Simulation summary

[GFN1-xTB (tight binding)] ε-Ti2N (space group P42/mnm), +3% uniaxial strain along [100]: lowest optical phonon at the zone centre (negative if imaginary) = 140.2 cm⁻¹